Computed values

| Crystal | Symmetry | Case | Theory | Result |
|---|---|---|---|---|
| Sc2Ti12W4B4C17 | R-3m, No. 166 | (0001) face | r²SCAN | vacuum work function 6.8 eV |
| ZnSiTeO6 | P42nm | - | r2SCAN, averaged at 300 K, over all directions | average hole effective mass 1.72 mₑ |